First-principles data

crystal; space group; case; functional; remark; result
Hg2Mg3S4Se; R3m; on the lattice of Pb2Mg3S4Se; mBJ; -; hole mass (harmonic mean over directions) 0.577 m_e
CuLa3S7Zr; P6_3; -; PBEsol; -; hole mass (harmonic mean over directions) 1.160 m_e
C8H10P2; P2_1/c; at 2 GPa; HSE06+D3(BJ); doubtful; hole mass (harmonic mean over directions) 2.483 m_e
Ag3Ga2Se6Y; I-4; -; PBEsol; -; hole mass (harmonic mean over directions) 1.398 m_e
SnBr2 (tin(II) bromide); Pnma; +3% uniaxial strain along [001]; LDA; doubtful; hole mass (harmonic mean over directions) 0.735 m_e
Ag2CdBr2I2; P1; -; PBEsol; -; "hole mass (harmonic mean over directions) 0.560 m_e; shear modulus (Hill average) 5.25 GPa; Young's modulus (Hill average) 14.02 GPa; Poisson's ratio (Hill average) 0.335; longitudinal speed of sound in a polycrystal 2.000 km/s"
Rn; Fm-3m; -; rVV10; -; hole mass (harmonic mean over directions) 0.836 m_e
MgCdZn2S4; R3m; -1.5% biaxial strain in the (0001) plane; PBEsol; -; "hole mass (harmonic mean over directions) 0.513 m_e; energy relative to the unstrained cell 3.849 meV/atom; mean in-plane stress, positive in tension -1.801 GPa"
Mg2O8P2Sr; P-3; -; PBEsol+D3(BJ); doubtful; hole mass (harmonic mean over directions) 4.771 m_e
Zn2Al2S2Se3; P-3m1; -; rev-vdW-DF2; -; hole mass (harmonic mean over directions) 0.456 m_e
K2CdCl4; C2/m; -; PBEsol+D3(BJ); doubtful; hole mass (harmonic mean over directions) 1.332 m_e
Br2Cl4CsRb; R-3m; -; r2SCAN+rVV10; -; hole mass (harmonic mean over directions) 1.900 m_e
As2In3NaSe2; P-4m2; -; SG4; doubtful: the gap is so narrow that the bands may be inverted; hole mass (harmonic mean over directions) 0.131 m_e
AgH6MnNa; F-43m; -; TASK; doubtful; hole mass (harmonic mean over directions) 0.698 m_e
β-tridymite SiO2; P63/mmc; -; LMBJ; doubtful; hole mass (harmonic mean over directions) 1.918 m_e
AgAlBr3H; P1; -; SCAN+rVV10; -; hole mass (harmonic mean over directions) 1.582 m_e
Bi3InSe6; R-3m; R-3m order with 17% unlike pairs; rev-vdW-DF2; -; "hole mass (harmonic mean over directions) 0.266 m_e; energy relative to the R3m order 0.305 meV/atom"
Cd4O8SiSn; P2/m; at 6 GPa; PBEsol; doubtful; hole mass (harmonic mean over directions) 4.860 m_e
CuBS2; P21; +0.75% uniaxial strain along [001]; mBJ; doubtful; hole mass (harmonic mean over directions) 1.561 m_e
wurtzite AlN; P63mc; +1.5% shear strain between [1-100] and [11-20]; r²SCAN; -; "hole mass (harmonic mean over directions) 0.703 m_e; energy relative to the unstrained cell 0.988 meV/atom; shear stress 2.026 GPa"
Cu2F12Mg; P-4m2; -; optB88-vdW; doubtful: the gap is so narrow that the bands may be inverted; hole mass (harmonic mean over directions) 2.040 m_e
CaCdHP; P6_3mc; +1% biaxial strain in the (0001) plane; r2SCAN-L; -; "hole mass (harmonic mean over directions) 0.698 m_e; energy relative to the unstrained cell 1.270 meV/atom; mean in-plane stress, positive in tension 1.127 GPa"
CsRbAg6Te4; C2/m; -0.8% uniaxial strain along [001]; LDA; doubtful: the result may have an error that comes from the set-up or the analysis; hole mass (harmonic mean over directions) 0.570 m_e
As2Bi4Se3; P-3m1; -; LDA; -; hole mass (harmonic mean over directions) 0.345 m_e